{"compound": "HF/h-BN (single molecule, free-standing monolayer, vacancy of one N and its three neighbours, 6 rim atoms replaced by O)", "method": "HSE06-D3(BJ) on r2SCAN+rVV10 geometries", "remark": "r2SCAN+rVV10 missed its lab check on the few such cases measured; partly strain, at r2SCAN+rVV10's lattice constant", "energy relative to the free gas (at the transition state for passing through) [eV]": 0.192, "barrier to pass through the sheet from its physisorption well [eV]": 0.59}